Q: What does DFT-HSE06 give for mercury replacing cadmium (Hg_{Cd}) (site 2 of 5) in Cd₅ZnS₃Te₃ (Cm) (sublattice concentration 1/15)?
A: The ΔE_sub is 0.97 eV.

Task: estimate the HSE06+BSE result for calcium zirconium trioxide(0 1 0) (Cmcm) (slab thickness = 5.2 Å).
Answer: binding energy of the lowest zero-momentum exciton 1.342 eV

Task: estimate the DFT-PBEsol result for a neutral Al-on-Ga antisite (site 1 of 2) in Ga2Al5As7 (R3m) (42-atom cell, from the pure elements).
Answer: energy of formation -0.23 eV

Q: What does r2SCAN+SOC give for MgLaPt (P31m)?
A: The density of states within about 0.4 eV of the Fermi energy is 0.685 states/eV per atom.